DFT results

## bixbyite In<sub>2</sub>O<sub>3</sub> [Ia-3, cubic], Ti-O pair (Ti<sub>In</sub>–O<sub>i</sub>), charge +2, spin 1/2, on the In site with 6 O at a mean 2.19 Å, about C1 symmetry, nucleus: In with 6 O at 2.13 to 2.24 Å, 4.94 Å from the atom with the most spin
HSE06 results
remark: the sign means little, as η is near 1
¹¹⁵In nuclear quadrupole coupling constant: 91.5 MHz
EFG asymmetry parameter η: 0.97